Computed values

ScY5 (Amm2, #38) | r²SCAN | B0: 43 GPa
C9H8N2O6 (P-1, #2) | r2SCAN+rVV10 | B0: 17 GPa
IrPtSn2 (P-3m1, #164) | r²SCAN | B0: 158 GPa
CH8BeF4LiNO (P21/c, #14) | r2SCAN+rVV10 | B0: 21 GPa
NTi4 (Pm-3m, #221) | r²SCAN | B0: 164 GPa
P2Pd7Zn (I4/mmm, #139) | r²SCAN | B0: 172 GPa
AgCuMg4 (I422, #97) | r²SCAN | B0: 58 GPa
InMg2Y8 (C2/m, #12) | r²SCAN | B0: 44 GPa
CuHfInPt (F-43m, #216) | r²SCAN | B0: 163 GPa
As2GeSe3Y6 (C2/m, #12) | r²SCAN | B0: 78 GPa
CaFeO12P3Ti (R3c, #161) | r2SCAN+U | B0: 135 GPa
Co3O14P4 (P-1, #2) | r2SCAN+U | B0: 34 GPa
BiHfSn (P4/nmm, #129) | r2SCAN+rVV10 | B0: 92 GPa
C6H10Cu4I4N8S2 (P-1, #2) | r2SCAN+rVV10 | B0: 17 GPa
CdZn4Te4Se (Imm2) | r2SCAN+rVV10 | B0: 53 GPa
Li3NbO4 (P2/c, #13) | r²SCAN | B0: 100 GPa
Ir3MgSi4Y2 (P-4m2, #115) | r²SCAN | B0: 155 GPa
Ca2MgPt4Si3 (P-4m2, #115) | r²SCAN | B0: 124 GPa
Al2Ge2MgSr (P-3m1, #164) | r²SCAN | B0: 50 GPa
HfIrTi2 (Immm, #71) | r²SCAN | B0: 156 GPa
ScPtZn2 (Pmmn) | r²SCAN | B0: 121 GPa
AuNiRh2Sc4 (R-3m, #166) | r²SCAN | B0: 130 GPa
TiSiO4 (F-43m) | r²SCAN | B0: 121 GPa
FeRh2Zn (P4/mmm, #123) | r²SCAN | B0: 208 GPa
BaCuIn4 (Cmcm, #63) | r²SCAN | B0: 46 GPa
Mn3O8V (Cmc21, #36) | r2SCAN+U | B0: 152 GPa
Cu2Ge4Sc3 (C2/m, #12) | r²SCAN | B0: 104 GPa
P5SeSr8 (I-4, #82) | r2SCAN+rVV10 | B0: 44 GPa
Ge2RhSe2Te2 (C2/m, #12) | r2SCAN+rVV10 | B0: 46 GPa
CoHoSi (Pnma, #62) | r²SCAN | B0: 102 GPa
AgAlF6Fr2 (Fm-3m, #225) | r²SCAN | B0: 50 GPa
B3CrNi (Cmcm, #63) | r²SCAN | B0: 256 GPa